DFT results

[optPBE-vdW] monoclinic Hf2SnSe4Te2 in C2/m, no. 12: formation enthalpy = -0.82 eV per atom